DFT results

| formula | symmetry | case | method | formation energy [eV/atom] |
|---|---|---|---|---|
| La2C2S | C2/c | - | r²SCAN | -1.20 |
| Hf1 Pb7 Sn8 Te16 | P1 | - | r2SCANh | -0.35 |
| Ba1 Cu1 La1 S3 | Pnma | - | r2SCAN+rVV10 | -2.02 |
| Ho1 La8 O24 Sc7 | P-1 | spin polarization neglected | HSE06 | -3.66 |